Crystal  Symmetry  System  Functional  Lowest q = 0 optical phonon frequency ν_opt (minus sign if imaginary) [1/cm]  Average ε_∞  Directionally averaged long-wavelength refractive index
CaHgI2  R-3m  +3% biaxial strain in the (11-20) plane  DFT (PBEsol)  12.86  3.931  1.983